DFT (r2SCAN) run on Ti6FeSi2 in P-62m finished: d ln μ/d ln V of the magnetic moment μ = 7.62, bulk modulus B = 145 GPa
DFT (r2SCAN) run on NiIr3 in Imm2 finished: real relative permittivity (n² − k²) at 633 nm = -11, imaginary part of the relative permittivity at 633 nm = 38
DFT (r2SCAN) run on SrAgGa2Al in I-4m2 finished: absorptive part ε_2 of the interband dielectric function averaged from 800 to 2500 nm = 19
r2SCAN+rVV10 run on SrCaNi in P21/m finished: volume per atom = 32 Å3/atom
r2SCAN+rVV10 shifted to the HSE06 gap run on C14H12CuN6O2S2 in P-1 finished: refractive index extrapolated to infinite wavelength = 1.78, clamped-ion dielectric permittivity ε(∞) = 3.18, optical constant n at 589 nm = 1.83, optical anisotropy Δn in the long-wavelength limit = 0.455, refractive-index anisotropy at 589 nm = 0.483, V-number = 24
DFT (r2SCAN) run on La3RhAg in Cmcm finished: resistivity × MFP, worst axis = 26.0 ×10⁻¹⁶ Ω m²
DFT (r2SCAN) run on gordonite (MgAl2(PO4)2(OH)2·8H2O) finished: Al 3p orbital occupancy per atom = 0.7, occupied Al 3p band centre relative to the VBM = -4.77 eV, H 1s orbital occupancy per atom = 0.4, occupied H 1s band centre relative to the VBM = -6.71 eV, P 3p orbital occupancy per atom = 1.1, occupied P 3p band centre relative to the VBM = -4.94 eV
DFT (r2SCAN) run on LaIrGe2 in Immm, 193Ir Mössbauer parameters finished: Ir isomer shift δ (vs. Ir metal) = 0.09 mm/s